At the r2SCAN level, Mn2PdZn3 [P4/mmm, #123] shows a volumetric mass density of 8.08 g cm⁻³, an energy relative to the most stable decomposition products of 14 meV per atom, a cohesive energy of 2.76 eV/atom and a DOS(EF) of 0.39 per eV per atom. At the r2SCAN level, thio-LISICON Li4GeS4 shows an E_form of -1.21 eV/atom. At the r2SCAN+U level, layered LiVO2 [R-3m, #166] (remark: the magnetic order is undecided) shows a total magnetic moment per atom of 0.00 μB/atom. According to r2SCAN+DMFT at 600 K with a fixed double counting, paramagnetic, Mn5BeB2 [I4/mcm] (double counting: fixed, bands: r2scan, kelvin: 600) has a DMFT gap in the paramagnetic phase of 0.0 eV and a largest instantaneous local magnetic moment along one axis from DMFT of 2.19 μB. According to r2SCAN, Mn5Ga3 [P4/mmm] has an E_form of -0.19 eV/atom. At the r2SCAN+U+rVV10 level, MnFeO2(OH) [Pna21] shows a volumetric mass density of 4.46 g cm⁻³. At the r2SCAN level, Sr2Cu2O3 [Fdd2, #43] shows an E_form of -1.95 eV/atom. At the r2SCAN+rVV10 level, AuScTe3 [Cmcm] shows a volumetric mass density of 6.71 g cm⁻³, an energy relative to the most stable decomposition products of 79 meV per atom, a cohesive energy of 3.79 eV/atom and a DOS(EF) of 0.09 per eV per atom. At the r2SCAN+rVV10 level, the HgBeTe2 (102) surface [I-42d, #122] shows an E_vac − E_VBM of 5.36 eV. According to r2SCAN, Mn3Pd [P63/mmc, #194] has a bulk modulus B0 of 104 GPa. At the r2SCAN+rVV10 level, FeGeTe3 [P21/m, #11] shows a total magnetic moment per atom of 0.00 μB/atom. At the r2SCAN level, Mn2Si [Fm-3m, #225] shows a largest site-resolved magnetic moment of 3.79 μB and a μ0M of 0.00 T. According to r2SCAN, the B20 CoSi (210) surface (non-spin-polarized) has a surface energy γ of 2.27 J/m^2. At the r2SCAN level, SrRu2O4 [I41] shows an E_form of -1.60 eV/atom. At the r2SCAN+rVV10 level, Bi2GaSnTe6 [P21/m, #11] shows an E_form of -0.27 eV/atom. At the r2SCAN level, LaCu2Au4 [Pc, #7] shows a total magnetic moment per atom of 0.00 μB/atom. At the r2SCAN+U level, Ca4NiO5 [P-3m1, #164] shows a volumetric mass density of 3.90 g cm⁻³ and an energy relative to the most stable decomposition products of 55 meV per atom. At the r2SCAN level, the K2MgH4 (001) surface [I4/mmm, #139] shows an E_vac − E_VBM of 3.81 eV. At the HSE06+D3 level, MgGeO2(OH)2 [Cm, #8] shows an average volume per atom of 7.6 Å3/atom. According to r2SCAN+U, PdV4O9 [P4/n, #85] has a largest site-resolved magnetic moment of 0.71 μB, a μ0M of 0.00 T and an energy of the lowest non-ferromagnetic order relative to the ferromagnetic state of -6 meV per magnetic atom. At the r2SCAN level, Ti2In4Sn [P4/mbm, #127] shows a volumetric mass density of 7.37 g cm⁻³, a cohesive energy of 3.43 eV/atom and a DOS(EF) of 0.402 per eV per atom. According to r2SCAN, CaTaCu2As3 [C2] has an E_form of -0.50 eV/atom. At the r2SCAN level, Zr3TiOs3Si2 [P-62m] shows a total magnetic moment per atom of 0.00 μB/atom. At the r2SCAN level, Mn2Be17 [R-3m] shows an E_form of -0.09 eV/atom.